Calculated properties

## W–4Os strained −1% glide, +1% normal
VASP (PBE) with frozen cores results
remark: counted from the easy core
energy of the hard-core configuration: 141 meV per b